Crystal, Case, Functional, Remark, Bonded I–Si distance [Å], I(adsorbate)-Al(surface) bond distance [Å], "Height along the surface normal, measured from the adsorbate-free slab's topmost heavy atom [Å]"
clean AlN(10-10) surface, "I atom (in H2ISi; bonded to Si, and to Al of the surface) of reacted SiH2I2 (split into H2ISi (on Al and N) and I (on Al)), coverage 1.08 per nm²", r2SCAN+rVV10, other products may be lower, 2.68, 2.66, 2.5